Within r2SCAN0, Sr16MoSi7O32 (space group P1) is found to have an atomic volume of 14.1 Å³/atom.